Calculated properties

At the PBE+D4 level, hexagonal barium dichloride shows an energy of formation of -2.78 eV per atom. Experiment gives BaCl2 (Pnma) a formation enthalpy of -855 kJ/mol (298 K).